First-principles data

Q: What does r²SCAN+rVV10 give for the reaction O-Si(NCO)3* + NH3 → O-Si(NCO)2(NH2)* + HNCO (co-reactant's ligand exchange; following O-H* + Si(NCO)4 → O-Si(NCO)3* + HNCO; the grafted Si is bonded to one O of the surface) on (101) face of α-cristobalite (SiO2) bearing 4.9 single silanols (≡Si–OH) per square nanometre (1.63 nm² supercell) (remark: other bonds change too; the reference surface relaxed to a lower form)?
A: The slab HOMO energy vs. vacuum after reaction (any gas-phase product removed) is -7.30 eV, the slab ε_LUMO referenced to the vacuum level (after the step, any evolved gas removed) is -1.13 eV and the post-step minus pre-step surface dipole moment per cell (outward positive, any released gas excluded) is 0.31 e Å.